DFT results

## HfV$_{2}$MoN$_{4}$ (space group P2/m), (001) in-plane biaxial strain of -0.8%
DFT (PBE) results
longest V bond length in the first coordination shell: 2.195 Å
relative change in the (001) interplanar spacing: 0.390 %

## Hf3VAlSi3 (space group Pm), +1.2% uniaxial strain along [010]
DFT (PBEsol) results
longest V bond length in the first coordination shell: 2.779 Å
average Poisson strain: -0.386 %

## TiVSi$_{2}$ (space group Pmm2), (010) in-plane biaxial strain of +1.2%
r2SCAN meta-GGA results
longest V bond length in the first coordination shell: 2.877 Å
relative change in the (010) interplanar spacing: -1.196 %

## WVO$_{4}$ (space group Pmn2$_{1}$)
DFT (PBE) results
longest V bond length in the first coordination shell: 2.044 Å

## SrV2P4O14 (space group P-1)
DFT (PBEsol) results
longest V bond length in the first coordination shell: 2.086 Å

## VCl$_{2}$ (space group C2/m), (001) in-plane biaxial strain of -2%
PBE+D3(BJ) results
longest V bond length in the first coordination shell: 2.444 Å
relative change in the (001) interplanar spacing: 1.559 %

## TiVN$_{2}$ (space group Pmm2), (010) in-plane biaxial strain of +1%
r2SCAN meta-GGA results
longest V bond length in the first coordination shell: 2.108 Å
relative change in the (010) interplanar spacing: -0.535 %

## HfVRe (space group Imma), +1% uniaxial strain along [100]
DFT (PBEsol) results
longest V bond length in the first coordination shell: 2.606 Å
average Poisson strain: -0.308 %